formula & space group & functional & imaginary dielectric function ε2 (interband only) at 0.5 eV & imaginary dielectric function ε2 (interband only) at 0.75 eV & imaginary dielectric function ε2 (interband only) at 1 eV & imaginary dielectric function ε2 (interband only) at 1.25 eV & imaginary dielectric function ε2 (interband only) at 1.5 eV & imaginary dielectric function ε2 (interband only) at 2 eV \\
\hline
orthorhombic Au2 La2 Si4 Y1 Zn2 & Immm, orthorhombic & r2SCAN & 38 & 28 & 21 & 17 & 18 & 17 \\